Computed values

Crystal; Case; Functional; Remark; Result
gas-phase dissociative electron attachment e⁻ + SiMe(OMe)3 → SiMe(OMe)2⁻ + OCH3; -; ωB97M-V//ωB97X-D3(BJ); not checked against measurements; reaction threshold energy from thermochemistry at 0 K 4.04 eV
AlH(CH3)2Cl* → AlH(CH3)Cl* + CH3* on Al-terminated Al3Ta(110); -; harmonic transition-state theory on rev-vdW-DF2; this method missed its lab check on barriers; "log10 of the rate constant of the forward reaction in s⁻¹ at 200 °C 5.4; log10 of the rate constant of the forward reaction in s⁻¹ at 300 °C 6.4; log10 of the rate constant of the forward reaction in s⁻¹ at 400 °C 7.1; log10 kb (s⁻¹ per site, unit coverages) at 300 °C 3.3"
layered hexagonal (held flat) Al0.75Sc0.25N with compensating vacancies on 4.17% of the cation sites and compensating vacancies on 4.17% of the N sites; stress-free, one quasi-random Al34Sc12N46 cell; HSE06 on r2SCAN+rVV10 geometries; not checked against measurements; energy difference from the wurtzite phase, E − E_wurtzite 68.5 meV per formula unit
otherwise clean, siloxane-terminated (0001) surface of α-quartz SiO2 at an adsorbed HF coverage of 7.0 nm⁻²; A = 1.44 nm² per surface cell; r2SCAN+rVV10; "a rebuilt layer, which a real surface needn't reach; from a provisional projection"; "F-Si ICOHP (avg.), added F attached to 1 Si -8.98 eV; ⟨ICOBI⟩(F–Si), added F, CN_Si = 1 0.66"
m-HfO2; yttrium replacing hafnium (YHf), total magnetic moment 2 μB for q = +1 and 1 μB for q = 0; HISS + one-dimensional multiphonon theory with HSE06 coupling; "the same atoms are lower as another defect; the carrier changes its orbital on the way; the host also self-traps holes; from an extrapolated curve; such values missed their lab check badly, and real capture can be far faster"; hole-capture cross section of the 0 charge state at 300 K, direct multiphonon process 1.3e-15 cm²
Cu2 on S-deficient monolayer MoS2 (freestanding, one S vacancy per 16 top S sites); best structure from the search, no reaction with the substrate; r2SCAN+rVV10; "this method missed its lab check; a much lower form may have been missed"; "formation energy per atom with respect to bulk metal 1.20 eV; binding energy per atom relative to free atoms (positive = bound) 2.93 eV"
amorphous In-Ga-Zn oxide (In:Ga:Zn = 1:3:2); "Zn atom (bonded to 5 O; to 4 O without the defect; 3.46 Å from the defect) at an O vacancy (charge +2; the missing O was bonded to 3 Ga; nearest metals Ga at 1.7 Å, Ga at 1.9 Å, Zn at 3.1 Å, Zn at 3.3 Å and Ga at 3.4 Å)"; r2SCAN; "not checked against measurements; a learned potential made the glass; includes a lasting rearrangement of the glass; without the cell's charged background, about 0.2 eV higher per unit of positive charge; with the core hole its sign may differ"; "Zn 1s binding energy shift in the initial-state approximation, relative to the Zn mean in the pristine film -0.22 eV; initial-state Zn 1s core-level shift (CLS) from the same atom's binding energy in the pristine structure -0.16 eV"
NH2/NH3-terminated AlN(0001), with NH2 on 3/4 and NH3 on 1/4 of the topmost Al atoms; reaction Ru(dmbd)(CO)3 → Ru(dmbd)(CO)2* + CO (Ru(dmbd)(CO)3 = tricarbonyl(2,3-dimethylbutadiene)ruthenium), slab cell with a surface area of 1.00 nm²; r2SCAN+rVV10; "the polar slab has an unscreened field; the saddle may be that of another motion"; "Bader atomic charge of the N atom taking part in the reaction, at the transition state -1.51 e; Bader atomic charge of the Ru atom taking part in the reaction, at the transition state 0.76 e; Bader atomic charge of the C atom taking part in the reaction, at the transition state 1.17 e"
[TiOCl4]²⁻ anion in water; square pyramidal, singlet; B3LYP-D4/C-PCM with no outer waters; -; "vibrational zero-point energy 19.1 kJ mol⁻¹; coordination number of Ti 5"
rupture of the Si–N bond of Si(OH)3-N(SiH3)2 (a molecular model of silicon nitride) by the HF2⁻ anion together with the NH4⁺ cation in water; microsolvated by 3 additional H2O, c(preassociated etchant) = 1 mol/L, associative path; LC-ωPBE-D3(BJ)/SMD//B3LYP-D4; "this method missed its lab check; ωB97M-V's Si-N barriers are far below those from measured etch rates"; "Δ‡G at 25 °C (greatest increase from the reactants or any preceding local minimum) 72.3 kJ mol⁻¹; lg(k/s⁻¹) per bond from Eyring theory at 25 °C and c(preassociated etchant) = 1 mol/L 0.1"
extra Na atom in H-free amorphous silicon oxycarbide with 9% C; q = +1, mean over supercells; r2SCAN; the glass is a bond-switching model; "atoms-in-molecules charge of Na in the pre-migration state 0.92 e; net spin moment at the initial site of the migration path 0 μB; dNN(Na) in the initial state of migration 2.41 Å; host strain energy at the start of the migration path 0.30 eV"
gaseous XeF4; name: xenon tetrafluoride; ωB97M-V//ωB97X-D3(BJ); "not checked against measurements; spin-contaminated"; vertical detachment energy (VDE) of the anion 4.91 eV